Computed values

Formula & Symmetry & Method & Remark & Formation energy referenced to the C2/m phases of Fe2Ir4Pt3 and Fe2Rh4Pt3 [meV atom⁻¹] \\
\hline
Fe2Ir3Pt3Rh & Cm & HSE & not the ground state; doubtful & -0.119 \\